DFT results

| Crystal | Space group | Theory | Incompressibility [GPa] |
|---|---|---|---|
| orthorhombic Fe5 Si3 Ta4 | Amm2 | PBE | 229 |
| monoclinic B1 N2 V1 | C2/m | r²SCAN | 140 |
| ZrTi4N5 | R-3m | PBE | 268 |
| olivine magnesium manganese silicate | - | r²SCAN+U | 129 |